Fe2NiPb in P4/mmm, no. 123 by r²SCAN (remark: doubtful) => modulus of rigidity (Hill average) 40.64 GPa, VRH Young's modulus 110.5 GPa, VRH Poisson's ratio 0.359
ordered AlTa0.75Nb0.25O4 in C2, no. 5 by r²SCAN => E_form -3.18 eV per atom